{"formula": "MnFe3Cr2(PO4)6", "sg": "P1, #1", "xc": "r²SCAN+U", "effective hole mass 4° away from the [1−1−1] direction [m₀]": 7.0, "effective hole mass 14° away from the [11−1] direction [m₀]": 33}
{"formula": "C10H11N3O", "sg": "Cc, #9", "xc": "r²SCAN+rVV10", "effective hole mass 14° away from the [101] direction [m₀]": 1.6, "effective hole mass 15° away from the [10−1] direction [m₀]": 8.8, "hole mass along the b-axis [m₀]": 20}
{"formula": "InSb2O4Cl", "sg": "P4/mmm, #123", "xc": "DFT-r2SCAN", "in-plane (ab) hole effective mass [m₀]": 0.70, "c-axis hole mass mh,c [m₀]": 1.1}
{"formula": "SnGe2As4", "sg": "P-42m", "xc": "r²SCAN+rVV10", "in-plane (ab) hole effective mass [m₀]": 0.32, "c-axis hole mass mh,c [m₀]": 0.45}
{"formula": "CdNbO3F", "sg": "P21/m, #11", "xc": "DFT-r2SCAN", "effective mass of holes at 9° to the ab-plane normal [m₀]": 3.5, "hole mass along the b-axis [m₀]": 4.6, "hole effective mass at 9° from the a axis [m₀]": 7.0}
{"formula": "Na3InCr2S6", "sg": "C2/m, #12", "xc": "DFT-r2SCAN", "effective hole mass 8° away from the [101] direction [m₀]": 1.2, "hole mass along the b-axis [m₀]": 1.3, "effective hole mass 3° away from the [10−1] direction [m₀]": 2.7}
{"formula": "LaMgPH2", "sg": "P4mm, #99", "xc": "DFT-r2SCAN", "in-plane (ab) hole effective mass [m₀]": 0.46, "c-axis hole mass mh,c [m₀]": 23}
{"formula": "CaTiGeO5", "sg": "C2/c, #15", "xc": "DFT-r2SCAN", "hole eff. mass (31° from bc-plane normal) [m₀]": 1.5, "hole effective mass at 31° from the c axis [m₀]": 4.0, "hole mass along the b-axis [m₀]": 9.5}
{"formula": "MgMn3TiO8", "sg": "C2/m, #12", "xc": "r²SCAN+U", "effective mass of holes at 17° to the ab-plane normal [m₀]": 1.5, "hole mass along the b-axis [m₀]": 3.6}
{"formula": "C12H8AgF3N2O4S", "sg": "P-1", "xc": "r²SCAN+rVV10", "hole effective mass at 16° from the c axis [m₀]": 47}
{"formula": "Ba3Ti2O7", "sg": "I4/mmm, #139", "xc": "DFT-r2SCAN", "in-plane (ab) hole effective mass [m₀]": 4.0, "c-axis hole mass mh,c [m₀]": 7.0}
{"formula": "MgV4O10", "sg": "P-1", "xc": "r²SCAN+U", "hole effective mass at 2° from the c axis [m₀]": 4.8}
{"formula": "AcFeTeO6", "sg": "P-31c", "xc": "r²SCAN+U", "in-plane (ab) hole effective mass [m₀]": 6.6, "c-axis hole mass mh,c [m₀]": 7.3}
{"formula": "K2ZnPt2O6", "sg": "C2/m, #12", "xc": "DFT-r2SCAN", "hole mass along the b-axis [m₀]": 4.7, "hole effective mass at 7° from the a axis [m₀]": 4.8, "effective mass of holes at 7° to the ab-plane normal [m₀]": 21}
{"formula": "Rb2LiNbS4", "sg": "P-1, #2", "xc": "r²SCAN+rVV10", "hole eff. mass (10° from bc-plane normal) [m₀]": 1.2, "hole mass mh at 7° off the b-axis [m₀]": 2.4, "effective mass of holes at 6° to the ab-plane normal [m₀]": 8.7}
{"formula": "ScInSe3", "sg": "Cmc21, #36", "xc": "r²SCAN+rVV10", "hole mass along the b-axis [m₀]": 0.27, "c-axis hole mass mh,c [m₀]": 1.9, "hole effective mass along the a axis [m₀]": 2.0}
{"formula": "P3N3Br3F3", "sg": "Cmc21, #36", "xc": "r²SCAN+rVV10", "c-axis hole mass mh,c [m₀]": 3.1, "hole mass along the b-axis [m₀]": 16, "hole effective mass along the a axis [m₀]": 33}
{"formula": "Sr2ZnCoO2S2", "sg": "P3m1, #156", "xc": "DFT-r2SCAN", "in-plane (ab) hole effective mass [m₀]": 4.1}
{"formula": "C14H6Cl2CuN2O8", "sg": "P-1, #2", "xc": "r²SCAN+rVV10", "hole effective mass along the a axis [m₀]": 1.5}
{"formula": "AgTeO4", "sg": "P2/m, #10", "xc": "r²SCAN+rVV10", "effective hole mass 2° away from the [101] direction [m₀]": 6.7, "hole mass along the b-axis [m₀]": 6.8, "effective hole mass 2° away from the [10−1] direction [m₀]": 37}
{"formula": "KYCoBr6", "sg": "C2", "xc": "r²SCAN+U+rVV10", "hole mass along the b-axis [m₀]": 7.4, "hole effective mass along the a axis [m₀]": 9.0, "c-axis hole mass mh,c [m₀]": 31}
{"formula": "PbHgF4", "sg": "I4/mcm", "xc": "DFT-r2SCAN", "in-plane (ab) hole effective mass [m₀]": 4.3, "c-axis hole mass mh,c [m₀]": 2.7}
{"formula": "K2PuBr6", "sg": "C2/m, #12", "xc": "r²SCAN+rVV10", "effective mass of holes at 20° to the ab-plane normal [m₀]": 1.7, "hole mass along the b-axis [m₀]": 6.2, "hole effective mass at 20° from the a axis [m₀]": 27}
{"formula": "GaCrF5", "sg": "C2/c, #15", "xc": "r²SCAN+U", "c-axis hole mass mh,c [m₀]": 34, "hole mass along the b-axis [m₀]": 46}